Calculated properties

Formula; Symmetry; Functional; Energy of mixing from ScInTe2 and ScTlTe2 in the R-3m structure [meV/atom]
monoclinic Sc3Tl2InTe6; #12; BEEF-vdW; 0.534